DFT results

amorphous Al2O3 with 7.2×10¹⁴ OH/cm², reaction O-H* + WCl5 → O-WCl4* + HCl at a full inhibitor layer of bis(dimethylamino)dimethylsilane (bound by SiMe2(NMe2)2 + H* → SiC4H12N* + C2H7N; 1.8 per nm²), 10 Pa gas pressure, 1.11 nm² cell; transition-state theory on HSE06-D3(BJ)//r2SCAN+rVV10 (remark: not checked against measurements; from a constrained structure, not a true saddle; one patch of a glass that a learned potential made; the slab has a lower form; the top may be a constrained point on the way into the layer; with estimated vibrations); log10(r_net / s⁻¹) per site at 250 °C, competing reactions neglected: 3.0; log10(r_net / s⁻¹) per site at 400 °C, competing reactions neglected: 2.1; log10(r_net / s⁻¹) per site at 550 °C, competing reactions neglected: 1.7
CoCl2(10-14) slab, reaction Co* + 2 Cl* + 2 NH3(g) → Co vacancy + CoCl2(NH3)2(g) at a top Co atom (originally bonded to 5 Cl), 1.49 nm² surface cell; ωB97M-V//r2SCAN+rVV10 (remark: not checked against measurements; another spin state is close in energy); overall reaction energy per removed atom: 0.83 eV